formula	symmetry	system	functional	d$_{min}$(Nb–As), q = +2 [Å]	off-center displacement of Nb (charge state +2) [Å]	d$_{min}$(Nb–As), q = +1 [Å]	off-center displacement of Nb (charge state +1) [Å]	d$_{min}$(Nb–As), q = 0 [Å]	off-center displacement of Nb (charge state 0) [Å]
ordered Ga$_{0.875}$Al$_{0.125}$As	F$\bar{4}$3m	Nb replacing Ga, ordered compound, not a random alloy, Wyckoff site 4a, 4 × As at d$_{avg}$ = 2.46 Å	r2SCAN	2.48	0.11	2.53	0.08	2.54	0.04